With r2SCAN, we obtain for the (100) surface plane of BiCs3 (Fm-3m, cubic) a surface energy of 0.2 J/m2.
Calculations on the (100) surface of MgGa2SnN4 (I-4) with r2SCAN yield a surface energy of 2.2 J/m2.
Calculations on the (3-1-21) surface of BaGe7P12 (R-3) with r2SCAN (remark: perhaps lowered by a distortion) yield a surface energy of 0.0 J/m2.
With r2SCAN, we obtain for the (11-23) surface of Mg3Al2Se6 (R3) a surface energy of 0.5 J/m2.
Calculations on the (100) surface of beta-SeO2 (Pmc21) with r2SCAN+rVV10 (remark: may be polar) yield a surface energy of 1.5 J/m2.
Calculations on the (100) surface plane of AlAgGeSe4 (I-4, tetragonal) with r2SCAN yield a surface energy of 0.6 J/m2.
With r2SCAN, we obtain for the (001) surface plane of W3CaO9 (P2_1/m, monoclinic) a surface energy of 1.1 J/m2.
Calculations on the (100) surface plane of D0a AlCu3 with r2SCAN yield a surface energy of 1.5 J/m2.
Calculations on the (010) surface plane of ZnBa2P2 (Ibam, orthorhombic) with r2SCAN+rVV10 yield a surface energy of 0.5 J/m2.
Calculations on the (10-1) surface plane of FeMnSi2 (P2_1, monoclinic) with r2SCAN yield a surface energy of 1.8 J/m2.
With r2SCAN+rVV10, we obtain for the (001) surface of Ag2HgSiTe3Se (Cm) (remark: may be polar) a surface energy of 0.6 J/m2.
With r2SCAN+rVV10, we obtain for the (111) surface of chalcopyrite CuInS2 (I-42d) (remark: may be polar) a surface energy of 0.8 J/m2.
With r2SCAN, we obtain for the (001) surface plane of Au2O3 (Fdd2, orthorhombic) (remark: may be polar) a surface energy of 1.0 J/m2.
Calculations on the (331) surface plane of ZnRu2W (Fm-3m, cubic) with r2SCAN yield a surface energy of 3.0 J/m2.
With r2SCAN, we obtain for the (331) surface plane of Ni7As (Fm-3m, cubic) a surface energy of 2.0 J/m2.
Calculations on the (10-14) surface of VFe3Si2 (P-3m1) with r2SCAN yield a surface energy of 2.1 J/m2.
With r2SCAN, we obtain for the (11-23) surface plane of Mg3Ca4H14 (P-62m, hexagonal) a surface energy of 0.7 J/m2.
With r2SCAN, we obtain for the (01-12) surface of MnPt2Al4 (R-3m) a surface energy of 1.4 J/m2.
With r2SCAN, we obtain for the (10-11) surface plane of Mn3Hf2Ge (P6_3/mmc, hexagonal) a surface energy of 2.1 J/m2.
Calculations on the (110) surface of FeCo8 (I4/mmm) with r2SCAN yield a surface energy of 2.4 J/m2.
Calculations on the (10-12) surface plane of GaHf2N (P6_3/mmc, hexagonal) with r2SCAN yield a surface energy of 1.9 J/m2.
With r2SCAN, we obtain for the (112) surface plane of scheelite-type KIO4 a surface energy of 0.2 J/m2.
With r2SCAN, we obtain for the (010) surface plane of wolframite-type VInO4 a surface energy of 0.7 J/m2.
Calculations on the (102) surface plane of ZnGeAsP (I2_12_12_1, orthorhombic) with r2SCAN yield a surface energy of 0.8 J/m2.
Calculations on the (111) surface plane of antifluorite K2S with r2SCAN+rVV10 yield a surface energy of 0.3 J/m2.
Calculations on the (10-11) surface plane of Si3Te2Se (P-3m1, trigonal) with r2SCAN+rVV10 yield a surface energy of 0.4 J/m2.
With r2SCAN, we obtain for the (100) surface plane of Co2Si-type Ni2Ge (spin-restricted) a surface energy of 1.4 J/m2.
Calculations on the (20-1) surface of YAu3Ga2 (C2/m) with r2SCAN yield a surface energy of 0.9 J/m2.
With r2SCAN, we obtain for the (11-23) surface plane of Ag2F3 (R-3c, rhombohedral) (remark: perhaps lowered by a distortion) a surface energy of 0.2 J/m2.
With r2SCAN, we obtain for the (31-1) surface plane of ordered BeGeAs1.5P0.5 (C2, monoclinic) (remark: may be polar) a surface energy of 1.1 J/m2.
Calculations on the (001) surface plane of ZnFeMn6N2 (P4/mmm, tetragonal) with r2SCAN yield a surface energy of 1.3 J/m2.
With r2SCAN, we obtain for the (111) surface plane of CsAsCl4 (Pbcm, orthorhombic) a surface energy of 0.1 J/m2.